r2SCAN+U gives Cu3HgMnAsO6 (C2) a mean atomic volume of 12.8 Å3/atom.

r²SCAN gives GdIn3O6 (P21/c) a mean atomic volume of 13.2 Å3/atom.

r2SCAN+U predicts that PrEuTiO4 (P21/c) has a mean atomic volume of 14.1 Å3/atom.

r2SCANh predicts that stannite copper cadmium tin sulfide (I-42m) has a mean atomic volume of 21.2 Å3/atom.

r²SCAN predicts that SrLaFeRuO6 (P21) has a mean atomic volume of 12.1 Å3/atom.

r²SCAN predicts that Co2Pd11In3S2 (I4/mmm) has a mean atomic volume of 15.3 Å3/atom.

r²SCAN gives LiAl(SeO4)2 (P-4) a mean atomic volume of 16.0 Å3/atom.

r2SCAN+rVV10 predicts that Mn5TeCl9 (P21212) has a mean atomic volume of 22.4 Å3/atom.